{"compound": "hexagonal LiO", "space_group": "P63/mmc", "system": "Sc substituting for Li (site 1 of 2), 1 in 16", "method": "hybrid DFT (HSE06)", "unit-cell parameter a [angstrom]": 3.120, "c [angstrom]": 8.139, "⟨dNN⟩ (dopant site, 6-fold coordination) [angstrom]": 2.120, "volume change per atom [%]": 6.761}
{"compound": "PbCdSn2Te4", "space_group": "P2/m", "system": "neutral Cd-on-Pb antisite, 32-atom cell, from the pure elements", "method": "DFT (r2SCAN)", "E_form [eV]": 0.2}
{"compound": "trigonal CaMg2PBi", "space_group": "P3m1, No. 156", "method": "AM05", "remark": "doubtful: it includes the strain energy of another functional's geometry", "formation energy [eV/atom]": -0.7}
{"compound": "Pt2NiAg", "system": "(11-20) film, about 8 Å thick, with Cu for the outermost Ag", "method": "HSE12", "remark": "doubtful", "E_vac − EF [eV]": 4.6}
{"compound": "tetragonal Sc2VNi9", "space_group": "P4/mmm, No. 123", "system": "Nb(V) defect, 1 out of 4", "method": "DFT-LDA", "remark": "doubtful: it includes the strain energy of another functional's geometry", "ΔE_sub [eV]": -0.2}
{"compound": "Hf2TiSnTe2S6", "space_group": "Pm", "method": "SevenNet-l3i5 (machine-learned potential)", "remark": "doubtful: it includes the strain energy of another functional's geometry", "Hf2TiSnS8–Hf2TiSnTe8 mixing energy (P2/m endmembers as reference) [meV per atom]": -19.46}
{"compound": "Ag2SO3", "space_group": "P21/c", "system": "Ga substituting for S, 1 in 8", "method": "WC", "cell spin magnetic moment [μB]": 0.963, "largest local magnetic moment (spin contribution) [μB]": 0.205}
{"compound": "monoclinic Mg2B (010) surface", "space_group": "C2/m, No. 12", "system": "9.4 Å thick layer", "method": "rMS-RPBEl", "remark": "doubtful", "DOS within ~0.2 eV of EF [states/eV per atom]": 0.364}
{"compound": "Co7Pd3", "space_group": "P-6m2", "method": "hybrid DFT (HSE06)", "formation energy [eV/atom]": -0.1}
{"compound": "IrPt", "space_group": "P4/nmm", "system": "Cu substituting for Ir, 1 in 16", "method": "MS-B86bl", "remark": "doubtful: it includes the strain energy of another functional's geometry", "ΔE_sub [eV]": 0.1}
{"compound": "tetragonal Ba2AuIn4Ge3", "space_group": "P-4m2, No. 115", "system": "V(Ge)^{×} defect (4-fold site), simulation box of 30 atoms", "method": "DFT (r2SCAN)", "DOS within ~0.4 eV of EF [states/eV per atom]": 0.374}
{"compound": "monoclinic NbMo5 (010) surface", "space_group": "C2/m, No. 12", "system": "4.5 Å thick layer", "method": "hybrid DFT (HSE06)", "remark": "doubtful: it includes the strain energy of another functional's geometry", "E_surf [J/m^2]": 3.1}
{"compound": "trigonal tin ditelluride (SnTe2)", "space_group": "P-3m1, No. 164", "system": "(11-20)-oriented surface, 10.7 Å thick layer", "method": "rev-vdW-DF2", "DOS within ~0.2 eV of EF [states/eV per atom]": 0.728}
{"compound": "AgInGeO4", "space_group": "I-4", "method": "hybrid DFT (HSE06)", "calculated band gap Eg [eV]": 2.2}
{"compound": "monoclinic La2PtGa", "space_group": "P21/m, No. 11", "system": "N(i)^{×} defect, vs. pure elements, 32 atoms/cell", "method": "r2SCAN+D3(BJ)", "E_form [eV]": -1.7}
{"compound": "monoclinic InGaSe3", "space_group": "P21/m, No. 11", "method": "DFT-LDA", "average electron effective mass [mₑ]": 0.10}